Ce dopant on the Zr site at the 180° (010) domain wall in orthorhombic Pca2_1 ZrO$_{2}$, tetragonal order parameter of opposite sign on the two sides, polar layers in registry, local Pbca stacking, charge q = 0, defect at (0, 0, 0) referred to the nonpolar parent cell, 54 Å² of wall per defect by r2SCAN on r2SCAN+rVV10 geometries (remark: not checked against measurements) => defect–domain-wall binding energy (positive = attractive) 0.017 eV, absolute energy difference between the two domains 0.000 eV
Cr dopant on the Hf site at the 180° (010) domain wall in orthorhombic Pca2_1 Hf$_{0.5}$Zr$_{0.5}$O$_{2}$, tetragonal mode flipped at the wall with zero polar-layer shift (local Pbca stacking), (001)-layered cations, defect charge -1, located at (0, 0, 0) of the nonpolar prototype cell, areal defect density 1/(53 Å²) by HSE06 on r2SCAN+rVV10 geometries (remark: not checked against measurements; uncorrected for its images' field, which can attract the wall) => defect–domain-wall binding energy (positive = attractive) 0.013 eV, absolute energy difference between the two domains 0.000 eV
V_O at the 180° domain wall parallel to (100) in the polar orthorhombic Pca2₁ phase of ZrO$_{2}$, tetragonal pattern reversed, polar layers in register, charge 0, defect at (0.25, 0.25, 0.25) in the non-polar parent cell, 4-fold O site, one defect per 51 Å² of wall by PBEsol on r2SCAN+rVV10 geometries (remark: not checked against measurements) => defect–domain-wall binding energy (positive = attractive) 0.119 eV, absolute energy difference between the two domains 0.004 eV
Ca in place of Zn at the 180° domain wall on (21-30) in wurtzite ZnO, an IDB* with a kink every 2½ cells, whose step moves those kinks, charge 0, one defect per 89 Å² of wall by LDA on r2SCAN+rVV10 geometries (remark: not checked against measurements) => defect–domain-wall binding energy (positive = attractive) 0.099 eV, absolute energy difference between the two domains 0.001 eV